CsAlSeTe (Fmmm), +3% uniaxial strain along [010], other dimensions held / optB88-vdW (remark: doubtful) / hole mass (harmonic mean over directions): 0.624 m_e
ordered Mg0.25Zn0.75O (#25), biaxially strained by -0.75% in the (001) plane / SCAN (remark: doubtful) / hole mass (harmonic mean over directions): 0.709 m_e
Pb2WO5 (#62) / PBEsol (remark: doubtful) / hole mass (harmonic mean over directions): 2.372 m_e
Sc8AlInN10 (P4/m), +4.5% shear strain between [110] and [001] / PBEsol / hole mass (harmonic mean over directions): 0.406 m_e / energy relative to the unstrained cell: 11.44 meV/atom / shear stress: 7.334 GPa
GeO2 (C2/c) / PBEsol+D3(BJ) (remark: doubtful) / hole mass (harmonic mean over directions): 5.259 m_e
TiSi4C5 (#160) / PBEsol / hole mass (harmonic mean over directions): 0.800 m_e
zinc-blende SnC / LDA / hole mass (harmonic mean over directions): 0.181 m_e
WSSe (#8), biaxially strained by -0.8% in the (100) plane / LDA / hole mass (harmonic mean over directions): 0.777 m_e
ScSi2NbO8 (#119), -3.6% equibiaxial strain in (110), other strain components zero / LAK / hole mass (harmonic mean over directions): 2.401 m_e / energy relative to the unstrained cell: 52.03 meV/atom / mean in-plane stress, positive in tension: -23.20 GPa
Pb2MgS3 (P-3m1) / PBE (remark: doubtful: the gap is so narrow that the bands may be inverted) / hole mass (harmonic mean over directions): 0.213 m_e
orthorhombic BaPbO3 / PBEsol (remark: doubtful: the gap is so narrow that the bands may be inverted) / hole mass (harmonic mean over directions): 1.619 m_e
SnSi6Ge7 (#146), biaxially strained by -0.8% in the (0001) plane / PBEsol (remark: doubtful: the result may have an error that comes from the set-up or the analysis) / hole mass (harmonic mean over directions): 0.138 m_e
Ba3Zr2SnO9 (#65), at 10 GPa / PBE (remark: doubtful) / hole mass (harmonic mean over directions): 1.177 m_e
InScO3 (#161) / PBEsol / hole mass (harmonic mean over directions): 1.798 m_e
Cd2Zn2S3Se (P3m1), +3.6% uniaxial strain along [1-100] / PBE+D3(BJ) / hole mass (harmonic mean over directions): 0.394 m_e / energy relative to the unstrained cell: 4.842 meV/atom / uniaxial stress, positive in tension: 1.967 GPa
Hf2GeSiO8 (#47) / PBE / hole mass (harmonic mean over directions): 2.157 m_e
WMo3S3Te5 (Pm), -1.6% biaxial strain in the (001) plane / r²SCAN / hole mass (harmonic mean over directions): 1.719 m_e
ordered AlP0.8Sb0.2 (#82) / RPBE / hole mass (harmonic mean over directions): 0.339 m_e
CdSn3O4 (P4mm) / r2SCAN+rVV10 (remark: doubtful) / hole mass (harmonic mean over directions): 0.865 m_e
YGa2N3 (#8) / PBEsol / hole mass (harmonic mean over directions): 2.381 m_e
andalusite (Al2SiO5), -2.25% equibiaxial strain in (001), other strain components zero / PBE / hole mass (harmonic mean over directions): 3.254 m_e / energy relative to the unstrained cell: 12.31 meV/atom / mean in-plane stress, positive in tension: -7.940 GPa
InGaAlP3 (#44) / PBE / hole mass (harmonic mean over directions): 0.224 m_e
ordered Mg0.5Zn0.5O (#115), biaxially strained by -1.2% in the (001) plane / PBEsol / hole mass (harmonic mean over directions): 0.795 m_e / energy relative to the unstrained cell: 1.101 meV/atom / mean in-plane stress, positive in tension: -1.214 GPa
ordered GaP0.875As0.125 (#8) / PBEsol / hole mass (harmonic mean over directions): 0.204 m_e
Pb2Bi2O5 (#14) / WC / hole mass (harmonic mean over directions): 1.171 m_e
InGa2P3 (#156) / PBEsol+D3(BJ) / hole mass (harmonic mean over directions): 0.205 m_e
WMoS2Se2 (#6), +3% equibiaxial strain in (001), other strain components zero / GFN1-xTB (tight binding) / hole mass (harmonic mean over directions): 0.566 m_e / energy relative to the unstrained cell: 19.23 meV/atom / mean in-plane stress, positive in tension: 5.365 GPa
forsterite (Mg2SiO4) (Pnma), -4.5% uniaxial strain along [100], other dimensions held / PBEsol / hole mass (harmonic mean over directions): 1.931 m_e / energy relative to the unstrained cell: 14.59 meV/atom / uniaxial stress, positive in tension: -9.883 GPa
LaTaO4 (#65) / r²SCAN / hole mass (harmonic mean over directions): 1.308 m_e
GaAl5As6 (#25), +3% equibiaxial strain in (001), other strain components zero / PBE+D4 / hole mass (harmonic mean over directions): 0.154 m_e
alpha-Sr3P2O8 (R-3m), +1% uniaxial strain along [11-20] / LAK / hole mass (harmonic mean over directions): 2.171 m_e / energy relative to the unstrained cell: 0.575 meV/atom / uniaxial stress, positive in tension: 1.207 GPa
ZrGeO4 (Cmmm) / PBE / hole mass (harmonic mean over directions): 1.784 m_e